Calculated properties

Crystal; Symmetry; Case; Method; Remark; Result
Zr2LaRbO6; Amm2; (001) biaxial strain, ε_∥ = +2.4%, ε_⊥ = 0; PW91; -; calculated E_g^dir 3.583 eV
TiSiO4; Cmmm; -0.8% biaxial strain in the (001) plane; WC; -; calculated band-gap energy 1.04 eV
Sn2Si3; C2/m; -; PBEsol; -; E_f 0.10 eV per atom
Ta2LiRbO6; R32; pressure: 20 GPa; PBEsol; -; dilatation ΔV/V -11.32 %
SnGeTiSiO8; I-4m2; at 10 GPa; PBEsol; doubtful; harmonic mean of the directional hole effective masses 5.289 m_e
ScLaB2S6; R-3; -; MACE-MPA-0 (machine-learned potential); -; E_f -1.15 eV per atom
ReTaW2S8; P-6m2; +1% [11-20] uniaxial strain; PBE+D3(BJ); -; V/N 17.8 Å³ per atom
TaMgO3; Pm-3m; -; MACE-MPA-0 (machine-learned potential); -; V/N 12.7 Å³ per atom